Simulation summary

r2SCAN meta-GGA predicts that the point defect S_{O} in monoclinic hafnia (on the O site with 3 Hf neighbours at a mean 2.08 Å, net spin 0 μB at charge +6 and 1 μB at charge +5, in a metastable form at charge +6) (remark: it has rearranged away from the named sites; the same atoms are lower as another defect; one charge is never the lowest (negative U); an unsure charge correction; the host also self-traps holes; such energies were too low in their lab check) has a Franck-Condon photoionization energy for hole release from charge +6 of 2.76 eV.